r2SCAN+rVV10 predicts that rhombohedral Br6 Sb1 Y1 (No. 148) has a density of 4.50 g/cm3, a formation energy with respect to competing phases of 51 meV/atom and a cohesive energy of 3.35 eV/atom.

r2SCAN+rVV10 predicts that Y6C2I7 (C2/m) has a maximum plasma energy ħω_p of 2.33 eV and a maximum-to-median ratio of the three principal plasma frequencies of 4.8.

r2SCAN gives NiZn3 (Fm-3m) a total solar absorptance of a smooth, flat surface of 32 %, a daylight transmittance at a film thickness of 200 nm of 0.0 %, a middle principal plasma frequency normalised by the highest of 1, a power reflection coefficient at 555 nm of 34 %, a localised surface plasmon Q factor (−ε_1/ε_2) for 555 nm light of 0.00 and a polarization-dependent reflectance difference (555 nm) of 0 points.

HSE06 predicts that Tl2FeBrF4 (P4/mmm) has a computed bandgap of 2.9 eV.

r2SCAN predicts that hexagonal Be1 Cu1 Li4 Si2 (No. 187) has a cell volume per atom of 14 A^3/atom.

r2SCAN gives ScMgRhPt (P42/mmc) a net spin moment of 0.0 μB/atom.

r2SCAN, for one domain at 0 K gives BiScMoO6 (Pca21) an absolute c-axis piezoelectric strain coefficient d_33 of 3.8 pC/N.

r2SCAN+rVV10 gives SbOCl (P21/m) a density of 4.38 g/cm3, a formation energy with respect to competing phases of 23 meV/atom and a cohesive energy of 3.63 eV/atom. As measured, SbOCl (P21/c) has a density of 4.31 g/cm³ (directly measured density).